| Crystal | Symmetry | System | Theory | Result |
|---|---|---|---|---|
| Ag₂BeGeS₄ | I-42m | in the BeAg₂SnS₄ lattice | PET-OMAD-S (machine-learned potential) | lowest optical phonon at the zone centre (negative if imaginary) 57.77 cm⁻¹ |
| BaSrCa2P2O | I4mm | - | DFT (r2SCAN) | lowest optical phonon at the zone centre (negative if imaginary) 81.99 cm⁻¹ |
| Cu₂Se₂SiTe₂Zn | Fmm2 | +1% axial strain in the [001] direction | DFT (r2SCAN) | lowest optical phonon at the zone centre (negative if imaginary) 57.86 cm⁻¹ |
| rock-salt CaO | Fm-3m | +2% biaxial strain parallel to (110), zero out-of-plane strain | PET-OMat-S+D3(BJ) (machine-learned potential) | lowest optical phonon at the zone centre (negative if imaginary) 232.5 cm⁻¹ |
| Mo3S2SeTe3 | Cm | at 6 GPa | PET-OMAD-S+D3(BJ) (machine-learned potential) | lowest optical phonon at the zone centre (negative if imaginary) 90.09 cm⁻¹ |
| Cd₂SSe₂Sn | P3m1 | - | DFT-PBEsol | lowest optical phonon at the zone centre (negative if imaginary) 60.08 cm⁻¹ |
| AgCaYF6 | P3 | - | DFT-PBEsol | lowest optical phonon at the zone centre (negative if imaginary) 10.67 cm⁻¹; mean electronic relative permittivity 2.884; long-wavelength refractive index (mean over directions) 1.698; birefringence (extraordinary less ordinary index) 0.021 |
| ordered Mg₀.₅Zn₀.₅S | R3m | - | DFT (r2SCAN) | lowest optical phonon at the zone centre (negative if imaginary) 78.38 cm⁻¹; mean lattice thermal conductivity at 300 K 16.39 W/(m K); lattice thermal conductivity across the c axis at 300 K 17.63 W/(m K); mean lattice thermal conductivity at 300 K with a single isotope of each element 17.15 W/(m K) |